Calculated properties

AgCuH2O2 [P-4m2] | MACE-MPA-0 (machine-learned potential) (remark: without LO-TO splitting) | maximum zone-center phonon frequency (no LO-TO splitting): 3484 1/cm
ordered W0.5Mo0.5Te0.5Se1.5 [P1], uniaxial [001] strain of +2% | GLLB-SC | theoretical minimum vertical band gap: 1.378 eV
NaNbO3 [Amm2], -3% uniaxial strain along [010], other dimensions held | DFT-PBEsol | average nearest-neighbor distance ⟨dNN⟩: 2.012 Å | minimum first-shell coordination distance d_min of Nb: 1.869 Å | longest center-to-vertex distance in the Nb coordination polyhedron: 2.059 Å
ordered Sn0.5Si0.5O2 [Pmn21], (001) biaxial strain, ε = -1.2% | rigid-ion Morse (force field) | E_strain: 3.649 meV per atom | mean biaxial stress (tension positive): -4.894 GPa
NaY2FeO6 [R-3], uniaxial [0001] strain of +1.5% | PET-OMat-S (machine-learned potential) | cell volume per atom: 12.5 Å³ per atom
YTaBr7Cl [P1], (100) biaxial strain, ε = -2.4% | DFT (LDA) | electron effective mass: 1.57 m_0
Cs2TlFeF6 [Fm-3m], +2.25% shear strain between [110] and [001] | SevenNet-0 (machine-learned potential) | E_strain: 0.284 meV per atom | τ: 0.195 GPa
half-Heusler lithium zinc nitride | vdW-DF-C09 | VRH Poisson's ratio: 0.209 | vL (polycrystal): 8.010 km/s | transverse acoustic velocity vT in polycrystalline form: 4.858 km/s | θD from elastic constants: 750.6 K
AuIn [Cmmm], under 6 GPa pressure | PBE+D3(BJ) (remark: doubtful) | average Fermi velocity: 13.30 10⁵ m/s
A-type lanthanum oxide, (10-10) biaxial strain, ε = +0.75% | PET-OMat-S (machine-learned potential) | E_strain: 0.568 meV per atom | mean biaxial stress (tension positive): 0.723 GPa
YSc2In2N5 [R3m], uniaxial [11-20] strain of -0.75% | DFT-PBEsol | orientationally averaged effective hole mass (harmonic average): 0.407 m_0 | E_strain: 0.709 meV per atom | σ_uniaxial (tensile > 0): -2.333 GPa
K2AuSbCl6 [Fm-3m] | DFT-r2SCAN | cell volume per atom: 29.6 Å³ per atom